Simulation summary

r2SCAN meta-GGA run on CuAuS (space group Cmcm) finished: lattice thermal conductivity along the most conductive direction at 300 K (BTE, r2SCAN) = 4.22 W/m-K
r2SCAN meta-GGA run on hafnium tin oxide Hf3SnO8 (space group P-1), temperature: 300 finished: lattice thermal conductivity along the most conductive direction at 300 K (BTE, r2SCAN) = 6.87 W/m-K, isotope-pure κph at T = 300 K, averaged over directions (BTE, r2SCAN) = 5.94 W/m-K, relative weight of four-phonon processes in the scattering of heat-conducting phonons at 300 K (r2SCAN Boltzmann transport) = 4.0 %, r2SCAN BTE mean free path Λ50 at 50% thermal conductivity accumulation at 300 K = 39.9 nm, lattice contribution to the thermal conductivity along a at 300 K (Boltzmann transport, r2SCAN functional) = 5.77 W/m-K, phonon thermal conductivity along b at 300 K from r²SCAN Boltzmann transport calculations = 6.77 W/m-K
r2SCAN meta-GGA run on MgP2O6 (space group C2/c) finished: lattice thermal conductivity along the most conductive direction at 300 K (BTE, r2SCAN) = 12.38 W/m-K
r2SCAN+rVV10 run on Cd3TeSe2 (space group Fdd2) finished: lattice thermal conductivity along the most conductive direction at 300 K (BTE, r2SCAN) = 2.89 W/m-K